Simulation summary

compound & system & theory & remark & result \\
\hline
Si2H6 adsorbed on AlN(0001), with NH2 on three in four of the top Al atoms and NH3 on the rest & coverage 1.00 per nm², intact & RPBE-D3//r²SCAN+rVV10 & not checked against measurements; the slab has an unscreened polarization field & adsorption energy (negative if bound) -0.33 eV \\
TiF$_4$ on the N/Ti-terminated (100) surface of TiN & - & r²SCAN+rVV10//rev-vdW-DF2 & the same calculation in rev-vdW-DF2 missed its lab check & adsorption energy E$_{ads}$ (negative = bound) -3.67 eV; formation energy (reference species: Ti(s), HF(g), H$_2$(g)) -9.61 eV \\
AlH$_2$(Me-amd) on IrAl(110) terminated by both Al and Ir & Me-amd: N,N'-dimethylacetamidinate & RPBE//rev-vdW-DF2 & the same calculation in rev-vdW-DF2 missed its lab check; a bond is so stretched that an adsorbate may be little more than its pieces & adsorption energy E$_{ads}$ (negative = bound) -3.07 eV; formation energy ΔE$_f$ with respect to solid aluminum and gaseous CH$_4$, NH$_3$ and H$_2$ 1.91 eV \\
Al(CH$_3$)$_2$F_ads on rhodium (211) & - & rev-vdW-DF2 & this method missed its lab check; some starts fell apart, so it may be short-lived & adsorption energy E$_{ads}$ (negative = bound) -2.34 eV; formation energy ΔE$_f$ with respect to solid aluminum and gaseous CH$_4$, HF and H$_2$ -2.44 eV \\
N2H4 adsorbed on β-Si3N4(0001) with 6.0 NH2 and 6.0 NH per nm² & coverage 0.67 per nm², intact & HSE06-D3//r²SCAN+rVV10 & not checked against measurements & adsorption energy (negative if bound) -0.41 eV \\
HfCp2Cl2 adsorbed on α-cristobalite SiO2(101) with 2.4 OSiMe3 and 2.4 OH per nm² & adsorbed as the whole molecule, 0.61 per square nanometre & rev-vdW-DF2//r²SCAN+rVV10 & not checked against measurements; distant slab atoms move, so it may depend on the cell's size; one of several forms of this termination & adsorption energy (negative if bound) -0.49 eV \\
RuO$_4$ adsorbed at the bare (110) facet of InP & adsorbed as the whole molecule, 0.68 per square nanometre & HSE06-D3//r²SCAN+rVV10 & the same calculation in r2SCAN+rVV10 missed its lab check; partly dissociated, with a bond stretched by over 18%; at best metastable, as a reacted form is lower in r2SCAN+rVV10 & adsorption energy (negative if bound) -3.66 eV \\
H$_2$S on free-standing monolayer MoS$_2$ with 1/16 of the top-layer S atoms removed & adsorbed as the whole molecule, 0.72 per square nanometre & RPBE-D3//r²SCAN+rVV10 & not checked against measurements & adsorption energy (negative if bound) -0.02 eV \\
SiMe3F adsorbed on bare W(110) & adsorbed as the whole molecule, 0.88 per square nanometre & r²SCAN+rVV10 & this method missed its lab check & adsorption energy (negative if bound) -0.70 eV \\
H$_2$O surface species on an MoSi$_2$(112) slab (tetragonal, Si-terminated) & - & r²SCAN+rVV10//rev-vdW-DF2 & the same calculation in rev-vdW-DF2 missed its lab check & adsorption energy E$_{ads}$ (negative = bound) -0.56 eV \\
NF$_3$ adsorbed on the Ru(0001)(2×2)-O surface with O in hcp hollows at 1/4 ML & adsorbed as the whole molecule, 0.99 per square nanometre & rev-vdW-DF2 & not checked against measurements; at best metastable, as a reacted form is lower in r2SCAN+rVV10 & adsorption energy (negative if bound) -0.52 eV \\
SiH2 adsorbed on bare Si(100), with buckled dimers (p(2×2)) & coverage 0.85 per nm², intact & rev-vdW-DF2//r²SCAN+rVV10 & the same calculation in r2SCAN+rVV10 missed its lab check & adsorption energy (negative if bound) -3.30 eV \\
CF$_2$ on clean Ge(100)-p(2×2) with buckled dimers & adsorbed as the whole molecule, 0.78 per square nanometre & HSE06-D3//r²SCAN+rVV10 & the same calculation in r2SCAN+rVV10 missed its lab check & adsorption energy (negative if bound) -1.69 eV \\
CH$_3$ on Mo(110) with 6.2 preadsorbed Br atoms per nm² & slab cell with a surface area of 1.12 nm² & optB88-vdW//rev-vdW-DF2 & the same calculation in rev-vdW-DF2 missed its lab check on clean surfaces & adsorption energy E$_{ads}$ (negative = bound) -2.23 eV; coverage-induced change in adsorption energy from the clean surface (positive if weaker) 0.35 eV \\
SiMe3(NMe2) adsorbed on hydroxylated monoclinic HfO2(-111), with 2.3 terminal OH, 2.3 bridging OH and 2.3 H2O per nm² & adsorbed as the whole molecule, 0.76 per square nanometre & HSE06-D3//r²SCAN+rVV10 & not checked against measurements & adsorption energy (negative if bound) -0.91 eV \\
HCl/H:4H-SiC(000$\bar{1}$), with each top-layer C bonded to a single H & adsorbed as the whole molecule, 1.02 per square nanometre & ωB97M-V//r²SCAN+rVV10 & not checked against measurements & adsorption energy (negative if bound) -0.18 eV \\
H$_2$S on 2×1-reconstructed Si$_{0.5}$Ge$_{0.5}$(100) with both atoms of each dimer capped by one Cl & adsorbed as the whole molecule, 0.82 per square nanometre & RPA+rSE@PBEsol//r²SCAN+rVV10 & not checked against measurements; one random arrangement of the alloy & adsorption energy (negative if bound) -0.18 eV \\
Ni(CO)4 adsorbed on Al/Ni-terminated NiAl(110) precovered with 6.4 CO per nm² & 0.94 nm² cell & r²SCAN+rVV10//rev-vdW-DF2 & the same calculation in rev-vdW-DF2 missed its lab check on clean surfaces & adsorption energy E$_{ads}$ (negative = bound) -0.42 eV \\
HfCl4 adsorbed on chlorinated α-Al2O3(0001), with 5.1 terminal Cl and 5.1 bridging OH per nm² & adsorbed as the whole molecule, 0.73 per square nanometre & rev-vdW-DF2//r²SCAN+rVV10 & not checked against measurements & adsorption energy (negative if bound) -0.22 eV \\
CH3NHCHCH2 adsorbed on Co/Si-terminated CoSi(100) & - & optB88-vdW//rev-vdW-DF2 & the same calculation in rev-vdW-DF2 missed its lab check & adsorption energy E$_{ads}$ (negative = bound) -1.76 eV; E$_{form}$ (ref. CH$_4$(g), NH$_3$(g), H$_2$(g)) 1.81 eV \\
SiH$_4$ adsorbed at the bare (010) face of α-MoO$_3$ & adsorbed as the whole molecule, 0.77 per square nanometre & HSE06-D3//r²SCAN+rVV10 & not checked against measurements; at best metastable, as a reacted form is lower in r2SCAN+rVV10 & adsorption energy (negative if bound) -0.23 eV \\
SiH(NMe2)3 adsorbed on hydroxylated bixbyite Y2O3(111), with 3.1 bridging OH per nm² & coverage 0.52 per nm², intact & RPBE-D3//r²SCAN+rVV10 & not checked against measurements & adsorption energy (negative if bound) -0.91 eV \\
O atom adsorbed on the clean Co(0001) surface & adsorbate surface density 1.19 × 10¹⁸ m⁻² & vdW-DF2 & the same calculation in r2SCAN+rVV10 missed its lab check & adsorption energy (negative if bound) -5.32 eV; adsorption energy relative to ½ O$_2$ -2.62 eV \\
cyclo[CH2CH2CH2CH2CH2] adsorbed on N-terminated ε-TaN(10-11) & - & RPBE//rev-vdW-DF2 & the same calculation in rev-vdW-DF2 missed its lab check & adsorption energy E$_{ads}$ (negative = bound) 0.05 eV; formation energy (reference species: CH$_4$(g), H$_2$(g)) 4.15 eV \\